We ran r2SCAN ΔSCF on r2SCAN+rVV10 geometries on a Ta atom (bonded to 5 Cl, and to N of the surface) of intact adsorbed TaCl5 on bare β-Si3N4(0001) (coverage 0.67 per nm²) (remark: not checked against measurements; the surface is metastable, as it has a lower form; partly dissociated, with a bond stretched by over 18%; less sure, as electrons probably drifted into a level that the hole pulls down; less sure for a transition metal in a compound) and found that its EB(Ta 4f7/2) − EB(Ta 4f7/2 of Ta bonded to 5 Cl in gas-phase TaCl5) is -1.58 eV and its final-state component ΔE_final of the Ta 4f7/2 shift from Ta bonded to 5 Cl in TaCl5 gas is -2.11 eV.

When a Ta atom (bonded to 5 N) of intact adsorbed Ta(NMe2)5 on clean NiSi(010) surface (indexed in Pnma with b as the shortest axis) (surface coverage 0.44 nm⁻²) is calculated with PBEsol ΔSCF on r2SCAN+rVV10 geometries (remark: not checked against measurements; the thin slab distorts; the surface is metastable, as it has a lower form; at best metastable, as a reacted form is lower; less sure for a transition metal in a compound), the core-level Ta 4f7/2 binding-energy shift (relative to Ta bonded to 5 N in gaseous Ta(NMe2)5, after adding the adsorbate-free surface's work function) is 0.58 eV.

When a surface Ta atom (bonded to 5 N and H, and to C of the adsorbate; 0.6 Å below the adsorbate-free surface's top heavy atom; one of 2 alike) beside intact adsorbed AlEt3 on bare cubic TaN(100), distorted (coverage 0.65 per nm²) is calculated with PBEsol ΔSCF on r2SCAN+rVV10 geometries (remark: its lab check passed, but had no case like this; the thin slab distorts; the surface is metastable, as it has a lower form; the slab is probably too thin, so it may be 0.4 eV off), the binding energy offset of the tantalum 4f7/2 photoemission peak from the substrate's own peak is -0.17 eV.

When a Ta atom (in C12H29N3Ta; bonded to 3 N, and to Si of the surface) of reacted Ta(NtBu)(NEt2)3 (split into C12H29N3Ta (on Si) and C4H10N (on Si)) on clean Si(100)-p(2×2) surface with asymmetric dimers (surface coverage 0.42 nm⁻²) is calculated with HSE06 ΔSCF on r2SCAN+rVV10 geometries (remark: not checked against measurements; other products may be lower; less sure, as electrons probably drifted into a level that the hole pulls down; less sure for a transition metal in a compound), the core-level Ta 4f7/2 binding-energy shift (relative to Ta bonded to 4 N in gaseous Ta(NtBu)(NEt2)3) is 0.74 eV.